Simulation summary

## ScAl2GaO6 (No. 146), neutral Sc antisite on the Ga site, 40-atom cell, from the pure elements
DFT-r2SCAN results
defect formation energy: -4.09 eV